Computed values

| compound | space group | case | functional | remark | specific surface energy [J/m²] |
|---|---|---|---|---|---|
| Pd3PtAl3Si | R3 | (21-31) surface | r2SCAN | - | 1.43 |
| Ba3Zr2O7 | I4/mmm | (001) surface | r2SCAN | - | 0.59 |
| stannite Cu2CdSnS4 | I-42m | (001) surface | r2SCAN+rVV10 | may be polar | 1.19 |
| cubic spinel ZnGa<sub>2</sub>O<sub>4</sub> | - | (310) slab | PBEsol | may be polar | 1.46 |
| Pd<sub>2</sub>HfGa | P6<sub>3</sub>/mmc | (20-21) slab | r2SCAN | - | 1.86 |
| Hf3Si2 | P4/mbm | (210) surface | r2SCAN | - | 2.39 |
| Ca<sub>2</sub>Co<sub>2</sub>Br | P6<sub>3</sub>/mmc | (0001) slab | r2SCAN | - | 0.38 |
| Th<sub>2</sub>Cu<sub>2</sub>Sn | Cmmm | (111) slab | r2SCAN | - | 1.19 |
| Co6GeSi | P4/mmm | (111) surface | r2SCAN | - | 2.15 |
| CsSrI<sub>3</sub> | Cmcm | (131) slab | r2SCAN | - | 0.19 |
| Pd<sub>3</sub>S<sub>4</sub> | Fd-3m | (210) slab | RPBE | - | 0.43 |
| FeCo<sub>6</sub>Ge | P-6m2 | (0001) slab | r2SCAN | - | 1.76 |